{"compound": "Ti4Co7Ge3Si3", "space_group": "R3m", "system": "-1% biaxial strain in the (0001) plane", "method": "DFT (PBEsol)", "remark": "doubtful: the average over energy may be far from the value at the Fermi level itself, and can even change the other way", "near-Fermi-level density of states (DOS, window half-width ≈ 0.4 eV) [states/eV per atom]": 0.738}